{"compound": "hydroxylated m-ZrO2(-111) slab with 4.5 bridge-bonded OH per nm² of surface", "system": "Zr atom (in C4H11N2Zr; bonded to 2 N and C, and to 2 O of the surface) of the adsorbed product of the step O-Zr(NMe2)3* → O-Zr(NMe2)(NMeCH2)* + HNMe2 (earlier: Zr(NMe2)4 binds at O-H and loses NMe2 as HNMe2), coverage 0.75 per nm²", "method": "r2SCAN ΔSCF on r2SCAN+rVV10 geometries", "remark": "not checked against measurements; the product may have lower forms; less sure for a transition metal in a compound", "CLS of Zr 3d5/2 relative to Zr coordinated to 4 N in Zr(NMe2)4 vapour [eV]": -0.21, "initial-state part of the Zr 3d5/2 shift (relative to Zr bonded to 4 N in gaseous Zr(NMe2)4) [eV]": 0.66, "final-state (screening) part of the Zr 3d5/2 shift (relative to Zr bonded to 4 N in gaseous Zr(NMe2)4) [eV]": -0.87}